DFT results

formula	system	theory	remark	difference in gas-referenced transition-state energy between the covered and clean surfaces (covered − clean) [eV]
CH3CH2I* → CH2CH2I* + H*, Ir(111), 2.5 Me-amd nm⁻² precoverage	1.61 nm² cell, Me-amd: N,N'-dimethylacetamidinate	RPBE//rev-vdW-DF2	the clean surface's cell may differ in width	1.27
reaction Ru(CH2CHCH2)2(cod)* → Ru(CH2CHCH2)(CH2CHCH)(cod)* + H* on Ru(0001) precovered with 1.9 CH2CHCH2 per nm²	1.59 nm² cell, cod: 1,5-cyclooctadiene	RPBE//rev-vdW-DF2	-	0.43
step 1,3-cyclohexadiene* → cyclo[CH2CHCHCHCHCH]* + H* on Mo(110) bearing a precoverage of 10.7 CO per nm²	1.12 nm² cell, chd: 1,3-cyclohexadiene	r2SCAN+rVV10//rev-vdW-DF2	the same calculation in rev-vdW-DF2 missed its lab check on clean surfaces' barriers; it binds differently on the clean surface; the top lies below the separated reactants or products	2.14
the reaction Rh(CH2CHCHCH2)(Cp)* → Rh(cyclo[CCHCHCHCH])(CH2CHCHCH2)* + H* on Rh(211) precovered with 11.2 H per nm²	1.78 nm² cell	RPBE//rev-vdW-DF2	it binds differently on the clean surface	1.23
reaction Si2Cl6* → 2 SiCl3* on Si-terminated C54-TiSi2(111) precovered with 3.3 (Cp) per nm²	slab cell with a surface area of 1.82 nm²	RPBE//rev-vdW-DF2	only an estimate, as no saddle converged; the clean surface's cell may differ in width; the clean surface's value is doubtful; it binds differently on the clean surface	0.99
Ni(CH2CHCH2)2* → Ni(CH2CHCH2)* + CH2CHCH2* on CH3-precovered (5.2 nm⁻²) Ni/Si-terminated NiSi(111)	slab cell with a surface area of 1.16 nm²	rev-vdW-DF2	this method missed its lab check on clean surfaces' barriers; the saddle has no imaginary mode on a rigid slab; the surface itself rearranges; the layer rearranges into a higher form than its reference, and a lower one may exist; getting through the layer probably has a higher barrier; the saddle is mainly another motion than the bond's breaking; it binds differently on the clean surface	2.54